Computed values

a-InGaZnO (In:Ga:Zn = 4:1:1), In atom (with a share of the trapped electrons; neighbours O at 2.18, 2.22, 2.24 and 2.45 Å; nearest metal Ga at 2.68 Å; 1.72 Å from the defect) at an O vacancy holding one H (charge -1; as H on metal; the missing O was bonded to 1 In and 2 Ga; nearest metals Ga at 1.6 Å, In at 1.7 Å, Ga at 2.1 Å, In at 3.5 Å and In at 3.6 Å) by r²SCAN ΔSCF (remark: not checked against measurements; a learned potential made the glass; it may ionize in a larger cell; metals trap two of the electrons, and in HSE06 such forms are almost never as stable as charge +1; without the cell's charged background, about 0.2 eV higher per unit of positive charge) → indium 3d core-level binding energy minus its mean value in the film without defects -0.33 eV
amorphous InGaZnO4 (cooled at 270 K/ps), In atom (with a share of the trapped electrons; neighbours O at 2.14, 2.20, 2.23 and 2.23 Å; nearest metal Zn at 2.58 Å; 1.97 Å from the defect) at an O vacancy with one H 3.0 Å away (charge -1; as H on metal; the missing O was bonded to 1 In, 1 Ga and 1 Zn; the metals nearest to the vacant site are Zn at 1.6 Å, In at 2.0 Å, Ga at 2.5 Å, Zn at 3.1 Å and Zn at 3.5 Å) by r²SCAN ΔSCF (remark: not checked against measurements; a learned potential made the glass; it may ionize in a larger cell; metals trap two of the electrons, and in HSE06 such forms are almost never as stable as charge +1; includes a lasting rearrangement of the glass; without the cell's charged background, about 0.2 eV higher per unit of positive charge) → indium 3d core-level binding energy minus its mean value in the film without defects -0.72 eV
amorphous In-Zn mixed oxide with a molar In-to-Zn ratio of 2:1, In atom (neighbours O at 2.13, 2.16, 2.18, 2.21 and 2.61 Å; H at 1.81 Å; nearest metal In at 3.24 Å; 1.81 Å from the defect) at interstitial H (charge -1; as H on metal; nearest metals In at 1.8 Å, In at 1.9 Å, In at 3.0 Å, In at 3.4 Å and Zn at 3.7 Å) by LAK ΔSCF on r²SCAN geometries (remark: not checked against measurements; a learned potential made the glass; usually not the lowest form at this charge; includes a lasting rearrangement of the glass; without the cell's charged background, about 0.2 eV higher per unit of positive charge) → indium 3d core-level binding energy minus its mean value in the film without defects 0.10 eV